Formula  System  Theory  Remark  Log10 of the reverse rate constant in s⁻¹ (250 °C)  Log10 of the reaction probability per collision (250 °C)
hydroxylated m-HfO₂(-111) (2.3 terminal OH/nm², 2.3 bridging OH/nm²)  reaction O-H* + MoCl5 → O-MoCl4* + HCl (with that O pulled off the surface), 1.31 nm² slab cell, gas phase at 10 Pa  transition-state theory on optB88-vdW//r2SCAN+rVV10  r2SCAN+rVV10 missed its lab check on sticking probabilities; a lower path may exist; other bonds change too; with estimated vibrations  -0.5  0.0